{"formula": "Sc2Ge2Se5", "sg": "P-3m1, #164", "xc": "LDA (VWN)", "calculated VBM–CBM gap [eV]": 0.72}
{"formula": "MgPbS2", "sg": "P3m1, #156", "xc": "HSE06@PBE", "calculated VBM–CBM gap [eV]": 1.83}
{"formula": "Al5InN6", "sg": "P3m1, #156", "xc": "DFT-HSE06", "calculated VBM–CBM gap [eV]": 2.63}
{"formula": "B2AsSb", "sg": "R3m, #160", "case": "uniaxial strain ∥ [0001]: +2%, transverse dimensions constant", "xc": "HSEsol", "calculated VBM–CBM gap [eV]": 1.17}